Calculated properties

Calculations on a random atom in low-density a-InGaZnO4 (ρ = 5.24 g/cm³) (in the absence of defects) with r2SCAN ΔSCF (remark: not checked against measurements; a learned potential made the glass) yield a core-level Ga 2p binding-energy shift (relative to its element's mean in the defect-free film, mean over 16 sites) of -0.04 eV, a core-level Ga 2p binding-energy shift (relative to its element's mean in the defect-free film, lowest of 16 sites) of -0.52 eV, a core-level Ga 2p binding-energy shift (relative to its element's mean in the defect-free film, highest of 16 sites) of 0.44 eV, a scatter (1σ) of the core-level Ga 2p binding-energy shift (over 16 sites) of 0.25 eV, a core-level Ga 2p binding-energy shift (relative to its element's mean in the defect-free film, mean over the 13 sites where it's bonded to 4 O) of -0.01 eV and a core-level Ga 2p binding-energy shift (relative to its element's mean in the defect-free film, mean over the 3 sites where it's bonded to 5 O) of -0.15 eV.
With r2SCAN ΔSCF on r2SCAN+rVV10 geometries, we obtain for a C atom (in C8H21HfO4; bonded to 3 H and C; C-C 1.51 Å; one of 2 alike) of reacted Hf(OEt)4 (turned into C8H21HfO4 (with H from the slab, on O)) on α-cristobalite SiO2(101) with 4.9 single silanols per nm² (coverage 0.61 per nm²) (remark: not checked against measurements; other products may be lower) a core-level C 1s binding-energy shift (relative to C bonded to 3 H and C in gaseous Hf(OEt)4) of -0.02 eV, an initial-state part of the C 1s shift (relative to C bonded to 3 H and C in gaseous Hf(OEt)4) of 0.54 eV and a final-state (screening) part of the C 1s shift (relative to C bonded to 3 H and C in gaseous Hf(OEt)4) of -0.56 eV.